First-principles data

| compound | space group | case | observed | method | remark | result |
|---|---|---|---|---|---|---|
| TaNb2N3 | Cm | - | - | r²SCAN | - | N(E) within ~0.4 eV of EF 0.080 states/eV per atom |
| Ge2STe | Pmc21 | - | - | rVV10 | - | unit cell dimension a 4.001 Å; lattice parameter b 4.628 Å; length of lattice vector c 11.45 Å; calculated density 4.779 g/cm³; mean nearest-neighbour distance 2.553 Å; mean nearest-neighbour (NN) distance of tellurium for a coordination number of 3 2.813 Å |
| monoclinic ordered Ge₀.₅Si₀.₅O₂ | P2₁, no. 4 | - | - | HSEsol | - | computed VBM–CBM gap 6.02 eV |
| YRhAs | I41md | - | - | vdW-DF2 | - | N(E) within ~0.4 eV of EF 0.519 states/eV per atom |
| trigonal ordered AlAs₀.₅P₀.₅ | P3m1, no. 156 | SL with (m, n) = (4, 4) | - | r²SCAN | - | reciprocal of the direction-averaged inverse hole effective mass 0.414 m₀ |
| cubic NaLiZn₃Te₄ | P4̄3m, no. 215 | SL with (m, n) = (1, 1) | - | PET-OMAD-S (machine-learned potential) | - | ΔEf -0.52 eV atom⁻¹ |
| InGaSTe | - | sheet, two layers, turned 180°, S over Ga | - | LDA | doubtful | ionisation energy 5.02 eV |
| monoclinic ordered Mg₀.₅Cd₀.₂₅Zn₀.₂₅Se₀.₅S₀.₅ | C2/m, no. 12 | SL with (m, n) = (2, 2) | - | GGA-PBE | doubtful: it includes the strain energy of another functional's geometry | ΔEf -0.88 eV atom⁻¹ |
| orthorhombic ordered Ga₀.₇₅Al₀.₂₅As | Amm2, no. 38 | - | - | GGA-PBEsol | - | ΔEf -0.34 eV atom⁻¹ |
| monoclinic ordered Si₀.₃₇₅Ge₀.₃₇₅Sn₀.₂₅ | Pm, no. 6 | SL with (m, n) = (1, 1) | - | MACE-MPA-0 (machine-learned potential) | - | cell volume per atom 25.0 Å3/atom |
| WSSe | - | sheet, two layers, parallel, S over a hollow | - | WC | - | computed VBM–CBM gap 0.96 eV |
| ScSbTe3 | - | sheet | - | PET-MAD-S 1.6+D3(BJ) (machine-learned potential) | - | ΔEf -0.71 eV atom⁻¹ |
| cubic strontium stannate | - | - | SrSnO3 (perovskite, Pnma): optical gap = 4.06 eV | GLLB-SC | - | computed VBM–CBM gap 3.18 eV |
| rhombohedral Bi₂ScAlO₆ | R3m, no. 160 | SL with (m, n) = (1, 1) | - | MACE-MPA-0+D3(BJ) (machine-learned potential) | - | cell volume per atom 12.9 Å3/atom |
| In2Ga4AsPSb4 | P3m1 | 1 + 1 superlattice | - | r²SCAN | doubtful: the gap is so narrow that the bands may be inverted | reciprocal of the direction-averaged inverse hole effective mass 0.068 m₀ |
| orthorhombic RhSi (rhodium silicide) | Pnma, no. 62 | - | RhSi (P213): formation enthalpy = -122.17 kJ/mol | RPBE | doubtful: it includes the strain energy of another functional's geometry | ΔEf -0.74 eV atom⁻¹ |